* tetragonal Y5Ir4Pd in P4/mmm, No. 123: GGA-PBEsol density of states within about 0.4 eV of the Fermi energy 0.474 states/eV per atom
* tetragonal Mg2Au9Zn in P4/mmm, No. 123: HSE (remark: doubtful) density of states within about 0.4 eV of the Fermi energy 0.227 states/eV per atom
* tetragonal Mg9In2Al in P4/mmm, No. 123, Ca at the Mg position (site 1 of 4), 1 of 36 replaced: r²SCAN density of states within about 0.4 eV of the Fermi energy 0.392 states/eV per atom
* Ta9Ni2S6 in P-62m: HISS+SOC density of states within about 0.4 eV of the Fermi energy 0.281 states/eV per atom
* hexagonal Laves phase YbOs2, Sr at the Yb position, 1 of 12 replaced: r²SCAN density of states within about 0.4 eV of the Fermi energy 2.798 states/eV per atom
* Mn2IrCo2PtGa2 in P-4m2: r²SCAN density of states within about 0.4 eV of the Fermi energy 0.447 states/eV per atom, spin polarisation in the vicinity of the Fermi level 17.38 %, highest spin moment of any atom 3.540 μB
* cubic ScIr2In in Fm-3m, No. 225, neutral antisite Sc on the In sublattice, supercell of 32 atoms: r²SCAN+SOC (remark: doubtful: the average over energy may be far from the value at the Fermi level itself, and can even change the other way) density of states within about 0.4 eV of the Fermi energy 0.255 states/eV per atom
* Ti3AuH3 in Pm-3n, neutral Ti-on-Au antisite, 28-atom cell: v2-sregTM density of states within about 0.4 eV of the Fermi energy 0.521 states/eV per atom
* tetragonal TiPt9Pd2 in P4/mmm, No. 123, neutral antisite Ti on the Pt sublattice (site 1 of 4), supercell of 24 atoms: r²SCAN+SOC density of states within about 0.4 eV of the Fermi energy 1.021 states/eV per atom
* PdZrMoSe6 in Cm, neutral Se vacancy (site 1 of 6), 27-atom cell: HSE density of states within about 0.4 eV of the Fermi energy 0.165 states/eV per atom
* Fe4CoNi11 in P4/mmm, Pd substituting for Ni (site 1 of 4), 9.09% Pd: GGA-PBEsol density of states within about 0.4 eV of the Fermi energy 0.851 states/eV per atom, spin polarisation in the vicinity of the Fermi level -57.03 %, total magnetic moment per cell 19.62 μB, highest spin moment of any atom 2.933 μB
* tetragonal Zr5BN4 in I4/m, No. 87: optB88-vdW density of states within about 0.4 eV of the Fermi energy 0.285 states/eV per atom
* Hf3Zr4N7 in C2/m, neutral Hf vacancy (site 1 of 2), 42-atom cell: HSE density of states within about 0.4 eV of the Fermi energy 0.247 states/eV per atom
* Pt7Cu in Fm-3m, Al substituting for Pt (next to 12 Pt), 1 in 28: r²SCAN density of states within about 0.4 eV of the Fermi energy 0.995 states/eV per atom
* monoclinic SnGe in Cm, No. 8, neutral antisite Ge on the Sn sublattice (next to 3 Ge and 1 Sn), supercell of 36 atoms: HSE density of states within about 0.4 eV of the Fermi energy 0.046 states/eV per atom
* tetragonal Ba2MgAu3Zn4 in P-4m2, No. 115: r²SCAN density of states within about 0.4 eV of the Fermi energy 0.494 states/eV per atom
* hexagonal Sr2PdGa3 in P-6m2, No. 187, neutral interstitial H, supercell of 24 atoms: GGA-PBEsol density of states within about 0.4 eV of the Fermi energy 0.529 states/eV per atom
* orthorhombic Co3Pt2Cu3 in Pmmm, No. 47, Zn at the Cu position (next to 6 Co, 2 Cu and 4 Pt), 1 of 12 replaced: GGA-PBEsol density of states within about 0.4 eV of the Fermi energy 1.119 states/eV per atom, spin polarisation in the vicinity of the Fermi level -68.05 %, total magnetic moment per cell 24 μB, highest spin moment of any atom 1.849 μB
* tetragonal ScNbPd14 in P4/mmm, No. 123, Li at the Pd position (site 2 of 5), 1 of 28 replaced: r²SCAN+SOC density of states within about 0.4 eV of the Fermi energy 0.862 states/eV per atom
* tetragonal Sc4Ge2N in I4/mmm, No. 139, S at the N position, 1 of 5 replaced: HSE12s density of states within about 0.4 eV of the Fermi energy 0.561 states/eV per atom
* tetragonal YSc2Pt9 in P4/mmm, No. 123: TM density of states within about 0.4 eV of the Fermi energy 0.642 states/eV per atom
* hexagonal Ti10Ge3Si3 in P-62m, No. 189, neutral vacancy on the Ge sublattice, supercell of 32 atoms: r²SCAN density of states within about 0.4 eV of the Fermi energy 0.770 states/eV per atom
* rhombohedral Ti2InN in R3m, No. 160: r²SCAN density of states within about 0.4 eV of the Fermi energy 0.504 states/eV per atom
* YZrSe3 in P-1: r²SCAN density of states within about 0.4 eV of the Fermi energy 0.464 states/eV per atom
* orthorhombic VWB4 in Pmmm, No. 47: r²SCAN-L density of states within about 0.4 eV of the Fermi energy 0.484 states/eV per atom
* trigonal NbW3Se7Te in P3m1, No. 156, Sb at the W position (site 1 of 3), 1 of 9 replaced: r²SCAN+D3(BJ) density of states within about 0.4 eV of the Fermi energy 0.314 states/eV per atom
* Ni3CuAl6 in P3m1, Au substituting for Cu, 1 in 4: r²SCAN density of states within about 0.4 eV of the Fermi energy 0.214 states/eV per atom
* tetragonal LaTa2Ir2 in I4/mmm, No. 139, Ni at the Ir position, 5.56% Ni doping: GGA-PBEsol density of states within about 0.4 eV of the Fermi energy 0.648 states/eV per atom
* rhombohedral Ta2W2Mo in R-3m, No. 166: HSE density of states within about 0.4 eV of the Fermi energy 0.494 states/eV per atom
* Ag4Cu3 in R-3m: LDA density of states within about 0.4 eV of the Fermi energy 0.279 states/eV per atom
* cubic WRuGe2 in Fm-3m, No. 225: MS-B86bl density of states within about 0.4 eV of the Fermi energy 1.081 states/eV per atom
* tetragonal Ba2MgZn3Si4 in P-4m2, No. 115, La at the Ba position, 1 of 8 replaced: BEEF-vdW density of states within about 0.4 eV of the Fermi energy 0.240 states/eV per atom